Simulation summary

crystal, system, theory, effective coordination number of Sc, mean bond length of Sc [Å], effective coordination number of Hf, mean bond length of Hf [Å], effective coordination number of Zr, mean bond length of Zr [Å]
"antipolar orthorhombic (Pbca) Hf0.5Zr0.5O2 doped with 6.25 cat.% Sc, charge-compensated by oxygen vacancies on 1.56% of the O sites", "coherent with the (111) plane of the polar phase at +1% biaxial strain, in its own most stable orientation, one SQS supercell (Hf15Zr15Sc2O63)", r2SCAN+rVV10, 6.3, 2.151, 6.8, 2.139, 6.7, 2.152